DFT results

Q: What does HSE06 hybrid DFT give for ZnIn2S4 (zinc indium sulfide) (I-4)?
A: The calculated band gap is 2.66 eV.
Experiment gives ZnIn2S4 (phase not stated) a band gap of 2.4 eV.

Q: What does r2SCAN meta-GGA give for HfZr2Bi3 (Cmcm)?
A: The calculated band gap is 0.00 eV.